Simulation summary

formula & case & method & remark & result \\
\hline
SiH3N(CH3)2* → N(CH3)2* + SiH3* on the Si-terminated HfSi(210) surface (b < c < a) & - & rev-vdW-DF2 & this method missed its lab check & Ea from the adsorbed reactant 0.57 eV; apparent activation barrier, referenced to the gas-phase reactant -1.22 eV \\
CH3N(CH2)CH2CH2N* → CH2N(CH2)CH2CH2N* + H* on the Al-terminated Ni2Al3(10-11) surface & - & RPBE//rev-vdW-DF2 & - & Ea from the adsorbed reactant 1.76 eV \\
SiCl2CH3* fragmentation step giving CH3* + SiCl2* on an W(110) slab & - & RPBE//rev-vdW-DF2 & only an estimate, as no saddle converged; further bonds break past the saddle & Ea from the adsorbed reactant 1.02 eV \\
reaction (Cp)* → CHCHCHCHCH* on Co/Si-terminated CoSi2(110) & - & r²SCAN+rVV10//rev-vdW-DF2 & the same calculation in rev-vdW-DF2 missed its lab check & Ea from the adsorbed reactant 0.69 eV \\
Rh(CH2CHCH2)(CO)2(ads) → Rh(CH2CHCH2)(CO)(ads) + CO(ads) on O-covered Rh(211), initial O coverage 7.5 atoms nm⁻² & 1.07 nm² cell & RPBE//rev-vdW-DF2 & the layer rearranges into a higher form than its reference, and a lower one may exist & Ea from the adsorbed reactant 0.23 eV; apparent activation barrier, referenced to the gas-phase reactant 0.03 eV \\
dissociation of adsorbed CO2 into adsorbed CO and adsorbed O on the Si-terminated (110) surface of Mo3Si precovered with 3.0 CO per nm² & 1.35 nm² cell & rev-vdW-DF2 & this method missed its lab check on clean surfaces' barriers & Ea from the adsorbed reactant 0.49 eV; Ea of the reverse step, with the products adsorbed apart as the reference 1.57 eV; ETS(covered) − ETS(clean), both relative to the gas phase 0.02 eV \\
the reaction Ru(C6H6)(chd)* → Ru(chd)* + C6H6* on Ru(10-15) precovered with 5.9 CO per nm² & 1.69 nm² cell, chd: 1,3-cyclohexadiene & r²SCAN+rVV10//rev-vdW-DF2 & the same calculation in rev-vdW-DF2 missed its lab check on clean surfaces' barriers; an adsorbate's ring lies on the surface, and has nearly left its metal; the barrier may be too high, as the path starts above the reactants' lowest state & Ea from the adsorbed reactant 0.66 eV \\
bond cleavage in adsorbed MoO(OH)Cl2 yielding MoO2Cl2* + H* on the Mo/Si termination of tetragonal MoSi2(110) & - & optB88-vdW//rev-vdW-DF2 & the same calculation in rev-vdW-DF2 missed its lab check & Ea from the adsorbed reactant 0.86 eV \\
reaction Sc(Me-amd)Cp2* → ScCp2* + Me-amd* on Al/Sc-terminated Al3Sc(111) precovered with 6.9 H per nm² & 2.03 nm² cell, Me-amd: N,N'-dimethylacetamidinate & RPBE//rev-vdW-DF2 & the search may have missed a lower arrangement of the layer; only an estimate, as no saddle converged; further bonds break past the saddle; the reactant is unbound in this method, so this means little & Ea from the adsorbed reactant 1.92 eV \\
Al(CH3)2* → Al(CH3)* + CH3* on Al-terminated NiAl(100) & - & RPBE//rev-vdW-DF2 & - & Ea from the adsorbed reactant 0.07 eV \\
the reaction Ni(Me-amd)2* → Ni(CH3NC(CH3)NCH2)(Me-amd)* + H* on Ni/Si-terminated NiSi(010) (axes b < a < c) & Me-amd: N,N'-dimethylacetamidinate & optB88-vdW//rev-vdW-DF2 & the same calculation in rev-vdW-DF2 missed its lab check; the surface itself rearranges; the barrier may be too low, as DFT didn't follow the whole path & Ea from the adsorbed reactant 0.99 eV; apparent activation barrier, referenced to the gas-phase reactant -3.87 eV \\
reaction Al(CH3CH(CH2)CH3)3* → Al(CH3CH(CH2)CH3)2* + CH3CH(CH2)CH3* on Al-terminated RuAl(100) precovered with 2.5 (Cp) per nm² & 1.61 nm² cell & RPBE//rev-vdW-DF2 & the reactant is unbound in this method, so this means little & Ea from the adsorbed reactant 1.80 eV \\
NiSi2(111) surface reaction SiCl4* → SiCl3* + Cl* (Si-terminated slab, 13.0 at./nm² of preadsorbed Si) & 1.15 nm² cell & RPBE//rev-vdW-DF2 & the saddle is mainly another motion than the bond's breaking; the reactant is unbound in this method, so this means little & Ea from the adsorbed reactant 0.84 eV \\
the reaction Al(hfac)I2* → Al(hfac)I* + I* on Al/Cu-terminated θ-CuAl2(101) & hfac: hexafluoroacetylacetonate & rev-vdW-DF2 & this method missed its lab check & Ea from the adsorbed reactant 0.12 eV; apparent activation barrier, referenced to the gas-phase reactant -1.76 eV \\
bond cleavage in AlCl3* yielding AlCl2* and Cl* on the Al/Rh-terminated (110) facet of RhAl decorated with Rh adatoms at 15.8 nm⁻² & 1.01 nm² cell & rev-vdW-DF2 & this method missed its lab check on clean surfaces' barriers; an adsorbed state may be short-lived & Ea from the adsorbed reactant 0.10 eV \\
CCCHCHCHCO* fragmentation step giving CHCHCHCC* + CO* on an Ir(100) slab & - & RPBE//rev-vdW-DF2 & - & Ea from the adsorbed reactant 0.10 eV \\
adsorbed cyclo[CH(SiI)CHCHCHCH] → adsorbed cyclopentadienyl + adsorbed SiI on TiSi2(131) in the C54 structure, Si/Ti-terminated, axes a < b < c & - & optB88-vdW//rev-vdW-DF2 & the same calculation in rev-vdW-DF2 missed its lab check & Ea from the adsorbed reactant 0.76 eV \\
Hf(NH2)(HF)F* → Hf(NH2)F* + HF* on Hf/N-terminated HfN(100) & - & r²SCAN+rVV10//rev-vdW-DF2 & the same calculation in rev-vdW-DF2 missed its lab check; freeing the products takes more than this barrier; a reactant or product has no intact minimum & Ea from the adsorbed reactant 0.33 eV \\
the reaction (CH3)3CNH2* → CH3C(CH2)(CH3)NH2* + H* on Mo(110) precovered with 10.7 CO per nm² & 1.12 nm² cell & rev-vdW-DF2 & this method missed its lab check on clean surfaces' barriers & Ea from the adsorbed reactant 0.68 eV \\
reaction Ni(CH2CHCH2)(Cp)* → Ni(cyclo[CCHCHCHCH])(CH2CHCH2)* + H* on Ni-terminated δ-Ni2Si(100) (axes b < a < c) precovered with 4.8 I per nm² & 1.05 nm² cell & rev-vdW-DF2 & this method missed its lab check on clean surfaces' barriers; the layer rearranges into a higher form than its reference, and a lower one may exist & Ea from the adsorbed reactant 1.50 eV; apparent activation barrier, referenced to the gas-phase reactant 0.66 eV \\
reaction Co(acac)2* → Co(CH3C(O)CHC(CH2)O)(acac)* + H* on Co/Si-terminated CoSi(100) precovered with 6.4 Cl per nm² & 1.56 nm² cell, acac: acetylacetonate & optB88-vdW//rev-vdW-DF2 & the same calculation in rev-vdW-DF2 missed its lab check on clean surfaces' barriers & Ea from the adsorbed reactant 1.69 eV \\
the reaction CH3C(O)CHC(CH2)O* → CH3C(O)CHCCH2* + O* on Si-terminated IrSi(011) (axes b < a < c) precovered with 15.3 Si per nm² & 1.57 nm² cell & r²SCAN+rVV10//rev-vdW-DF2 & the same calculation in rev-vdW-DF2 missed its lab check on clean surfaces' barriers; the surface itself rearranges; an adsorbed state may be short-lived; the barrier may be too high, as the path starts above the reactants' lowest state; the layer is metastable & Ea from the adsorbed reactant 1.13 eV \\
the reaction SiH3CH3* → SiH2CH3* + H* on Si-terminated NbSi2(10-12) precovered with 6.5 Br per nm² & 1.53 nm² cell & RPBE//rev-vdW-DF2 & the surface itself rearranges; an adsorbed state may be short-lived; the reactant is unbound in this method, so this means little & Ea from the adsorbed reactant 1.21 eV \\
the reaction SiH3CH3* → CH3* + SiH3* on Si-terminated TaSi2(10-12) precovered with 7.9 Br per nm² & 1.53 nm² cell & r²SCAN+rVV10//rev-vdW-DF2 & the same calculation in rev-vdW-DF2 missed its lab check on clean surfaces' barriers; the surface itself rearranges; an adsorbed state may be short-lived; the layer has a lower arrangement that the search missed; the layer rearranges into a higher form than its reference, and a lower one may exist; may include a further rebuilding of the surface & Ea from the adsorbed reactant 4.22 eV; Ea of the reverse step, with the products adsorbed apart as the reference 2.44 eV \\
reaction SiH4* → SiH3* + H* on Si-terminated PtSi(011) (axes b < a < c) precovered with 3.8 CH3 per nm² & 1.58 nm² cell & optB88-vdW//rev-vdW-DF2 & the same calculation in rev-vdW-DF2 missed its lab check on clean surfaces' barriers & Ea from the adsorbed reactant 0.69 eV; Ea of the reverse step, with the products adsorbed apart as the reference 1.86 eV; apparent activation barrier, referenced to the gas-phase reactant 0.36 eV \\
SiClI3* → SiI3* + Cl* on the Si-terminated Mo5Si3(110) surface & - & optB88-vdW//rev-vdW-DF2 & the same calculation in rev-vdW-DF2 missed its lab check & Ea from the adsorbed reactant 0.59 eV; apparent activation barrier, referenced to the gas-phase reactant -1.89 eV \\